First-principles data

formula	symmetry	case	method	result
La2FeReN5	P4/mcc	-	DFT-r2SCAN	calculated Eg 0.00 eV
LaCoNi3B4 (lanthanum cobalt nickel boride)	P-1	-	DFT-PBE	volume 11.0 A^3/atom
Ba2RhTaSe6 (barium rhodium tantalum selenide)	P-3m1	-	DFT-r2SCAN	theoretical density 6.48 g cm⁻³; decomposition energy (negative if stable) 27 meV atom⁻¹; crystal binding energy relative to isolated atoms 4.67 eV atom⁻¹
ScCuSi	P63/mmc	-	DFT-r2SCAN	net magnetization 0.00 μB/atom
F1 O1 Ti1	Pmmn	-	DFT-r2SCAN	E_form -3.31 eV atom⁻¹
Cs1 O4 Sc1 Si1	F-43m	-	DFT-r2SCAN	electronic part of the relative permittivity at the r²SCAN level 2.57
Ga2ZrS4 (gallium zirconium sulfide)	P3m1	-	r2SCAN+rVV10	volume 22.4 A^3/atom
Li3AcI6 (lithium actinium iodide)	C2	-	r2SCAN+rVV10	volume 35.5 A^3/atom
Ba5 F10 Mn2 Te2	R-3m	element: Mn	r2SCAN+U+V	average linear-response Hubbard U (r2SCAN) 4.35 eV; metal–ligand ⟨V⟩ (LR, r2SCAN) 0.14 eV
AlCrO3 (aluminum chromium oxide)	R3c	transition: Curie	r2SCAN+U fit to orders, mean field	mean-field Curie temperature from energy mapping 99 K
Ca2Ir5B4 (calcium iridium boride)	Fmmm	-	DFT-PBE	net magnetization 0.00 μB/atom
KInTe2	I4/mcm	-	DFT-HSE06	net magnetization 0.00 μB/atom
ZrOTe	R-3m	-	r2SCAN+rVV10	bulk modulus K 47 GPa
Na2CuO2	Immm	-	DFT-r2SCAN	volume 12.9 A^3/atom
TlCrBr3 (thallium chromium bromide)	C2/c	-	a study of an altermagnet's splitting in HSE06 (with r2SCAN+rVV10's k-mesh correction)	mean altermagnetic spin-splitting energy calculated with the HSE06 hybrid functional 0.074 eV
SrAu3Ga2	P6/mmm	-	DFT-r2SCAN	theoretical density 10.96 g cm⁻³; decomposition energy (negative if stable) 85 meV atom⁻¹; N(EF) 0.41 per eV per atom
BiAu3I6	P-31m	-	r2SCAN+rVV10	E_form -0.19 eV atom⁻¹
Fe7RhN (iron rhodium nitride)	P4_2/mmc	-	DFT-r2SCAN	net magnetization 2.29 μB/atom
brownmillerite Sr2Mn2O5	Ima2	-	r2SCAN+U	theoretical density 5.04 g cm⁻³; decomposition energy (negative if stable) 51 meV atom⁻¹
Ba2Pt9Ag2Hg6 intermetallic	R-3m	ISPIN = 1	DFT-r2SCAN	calculated Eg 0.00 eV
Cr2VO3Cl3	Pmmn	-	DFT-PBE	theoretical density 3.10 g cm⁻³; decomposition energy (negative if stable) 40 meV atom⁻¹; crystal binding energy relative to isolated atoms 4.70 eV atom⁻¹
Co2H (cobalt hydride)	Pnnm	transition: Curie	PBE linear response, Monte Carlo	linear-response Curie temperature TC 1423 K
Cl3 Fe1 O1 Pd1	Pmn2_1	-	r2SCAN+U+rVV10	E_form -1.01 eV atom⁻¹
CsTl3F4	Pm	-	DFT-r2SCAN	calculated Eg (direct) 3.76 eV